{"compound": "TaNb2Mo3", "space_group": "P4/mmm, #123", "system": "vanadium-on-niobium substitution, 1 in 8", "method": "DFT (r2SCAN)", "substitutional energy [eV]": 0.25}
{"compound": "Zr2PdNiCu2Ga2", "space_group": "P-4m2, #115", "system": "aluminum-on-gallium substitution, 1 in 8", "method": "PET-OMat-S (machine-learned potential)", "substitutional energy [eV]": -0.29}
{"compound": "HfNi4Al3", "space_group": "P4/mmm, #123", "system": "cadmium-on-aluminum substitution (site 3 of 3), 1 in 12", "method": "DFT-PBEsol", "substitutional energy [eV]": 1.39}
{"compound": "CdAlSbSe", "space_group": "R3m, #160", "system": "tin-on-antimony substitution, 1 in 16", "method": "DFT-PBEsol", "substitutional energy [eV]": 1.28}
{"compound": "ordered Hf0.5Zr0.5NiGe2", "space_group": "P4mm, #99", "system": "manganese-on-nickel substitution, 1 in 8", "method": "PET-OMat-S (machine-learned potential)", "substitutional energy [eV]": 0.56}
{"compound": "Hf5Co2Au", "space_group": "I4/mcm, #140", "system": "copper-on-gold substitution, 1 in 4", "method": "vdW-DF-cx", "remark": "doubtful: it includes the strain energy of another functional's geometry", "substitutional energy [eV]": 1.03}
{"compound": "SrAuP", "space_group": "P-6m2", "system": "Ag substituting for Sr (site 1 of 2), 1 in 12", "method": "PET-OMat-S (machine-learned potential)", "substitutional energy [eV]": 3.13}
{"compound": "La2BiO2", "space_group": "I4/mmm, #139", "system": "sulfur-on-oxygen substitution, 1 in 10", "method": "SevenNet-l3i5 (machine-learned potential)", "substitutional energy [eV]": 3.58}
{"compound": "FeAl2", "space_group": "Fddd, #70", "system": "manganese-on-iron substitution, 1 in 16", "method": "PET-OMat-S+D3(BJ) (machine-learned potential)", "substitutional energy [eV]": 0.20}
{"compound": "Bi4Ta2O11", "space_group": "P-1, #2", "system": "selenium-on-oxygen substitution (site 4 of 11), 1 in 22", "method": "hybrid DFT (HSE06)", "substitutional energy [eV]": 3.37}
{"compound": "Pt2PdAu9", "space_group": "P4/mmm, #123", "system": "zinc-on-gold substitution (site 2 of 4), 1 in 18", "method": "DFT (r2SCAN)", "substitutional energy [eV]": -1.13}
{"compound": "Mg3RhPd2Ga3", "space_group": "P-62m", "system": "Ca substituting for Mg, 1 in 9", "method": "DFT (r2SCAN)", "substitutional energy [eV]": -0.14}
{"compound": "zinc-blende ZnTe", "system": "niobium-on-zinc substitution, 1 in 16", "method": "r²SCAN+D3(BJ)", "substitutional energy [eV]": 2.74}
{"compound": "Ba2LaNbO6", "space_group": "C2/m, #12", "system": "phosphorus-on-oxygen substitution (5-fold site), 1 in 24", "method": "BLYP", "remark": "doubtful: it includes the strain energy of another functional's geometry", "substitutional energy [eV]": 6.73}
{"compound": "Tl3PO4", "space_group": "P63", "system": "As substituting for P, 1 in 4", "method": "DFT (r2SCAN)", "remark": "doubtful", "substitutional energy [eV]": 3.95}
{"compound": "ZnGa3Al12", "space_group": "P4/mmm, #123", "system": "germanium-on-aluminum substitution (site 3 of 5), 1 in 24", "method": "DFT-PBEsol", "substitutional energy [eV]": 0.33}
{"compound": "L21 NbRu2Al", "system": "chromium-on-aluminum substitution, 1 in 8", "method": "DFT-PBEsol", "substitutional energy [eV]": 2.62}
{"compound": "SrNi3Al2", "space_group": "P6/mmm, #191", "system": "zinc-on-aluminum substitution, 1 in 12", "method": "OFR2", "remark": "doubtful: it includes the strain energy of another functional's geometry", "substitutional energy [eV]": 0.62}
{"compound": "CuSbTe", "space_group": "P2_13, #198", "system": "phosphorus-on-tellurium substitution, 1 in 8", "method": "PET-OMAD-S (machine-learned potential)", "substitutional energy [eV]": 0.45}
{"compound": "Nb4VRu", "space_group": "P4/mmm", "system": "Pd substituting for Ru, 1 in 4", "method": "DFT (r2SCAN)", "substitutional energy [eV]": 0.73}
{"compound": "AgCd2AlTe4", "space_group": "I-42m, #121", "system": "phosphorus-on-tellurium substitution, 1 in 16", "method": "DFT-PBEsol", "substitutional energy [eV]": 1.18}
{"compound": "B1 ZnO", "system": "ruthenium-on-zinc substitution, 1 in 27", "method": "DFT-PBEsol", "substitutional energy [eV]": 3.26}
{"compound": "ordered Sc0.5Al0.5N", "space_group": "C2/m, #12", "system": "tin-on-aluminum substitution (site 3 of 3), 1 in 8", "method": "LAK", "remark": "doubtful: it includes the strain energy of another functional's geometry", "substitutional energy [eV]": 4.55}
{"compound": "hexagonal Y3Ge5", "space_group": "P-62c, #190", "system": "calcium-on-yttrium substitution, 1 in 12", "method": "optB88-vdW", "remark": "doubtful: it includes the strain energy of another functional's geometry", "substitutional energy [eV]": 0.64}
{"compound": "TaWMo3N5", "space_group": "P3m1, #156", "system": "manganese-on-tungsten substitution, 1 in 4", "method": "DFT (r2SCAN)", "remark": "doubtful", "substitutional energy [eV]": -1.29}
{"compound": "VTi3C3N", "space_group": "R3m, #160", "system": "phosphorus-on-nitrogen substitution, 1 in 4", "method": "hybrid DFT (HSE06)", "substitutional energy [eV]": 3.64}
{"compound": "Yb3InC", "space_group": "Pm-3m, #221", "system": "tin-on-indium substitution, 1 in 8", "method": "DFT-PBEsol", "substitutional energy [eV]": -1.05}
{"compound": "Al4Zr2C5", "space_group": "R-3m", "system": "Ag substituting for Zr, 1 in 6", "method": "MS-PBEl", "remark": "doubtful: it includes the strain energy of another functional's geometry", "substitutional energy [eV]": 6.68}
{"compound": "Cs2PdHgBr6", "space_group": "I4/mmm, #139", "system": "sulfur-on-bromine substitution (next to 1 Pd), 1 in 24", "method": "WC", "remark": "doubtful: it includes the strain energy of another functional's geometry", "substitutional energy [eV]": 2.07}
{"compound": "ScCuGe", "space_group": "P31m, #157", "system": "silicon-on-germanium substitution (next to 3 Cu and 6 Sc), 1 in 9", "method": "r²SCAN+SOC", "remark": "doubtful: it includes the strain energy of another functional's geometry", "substitutional energy [eV]": 0.06}
{"compound": "Ti2MnIr2CoAl2", "space_group": "P-4m2, #115", "system": "rhenium-on-manganese substitution, 1 in 4", "method": "BEEF-vdW", "remark": "doubtful: it includes the strain energy of another functional's geometry", "substitutional energy [eV]": 0.36}
{"compound": "CdI2-type SiS2", "system": "nickel-on-silicon substitution, 1 in 9", "method": "r²SCAN+rVV10", "substitutional energy [eV]": 0.64}